First-principles data

formula  space group  system  method  remark  γ$_{us}$ (normal relaxation only) [mJ/m²]
InAs  P6$_{3}$mc, #186  glide on (11-22) with slip vector 1/3[-1-123], glide plane in the 1.38 Å interlayer gap  PBEsol on r²SCAN geometries  not checked against measurements  1334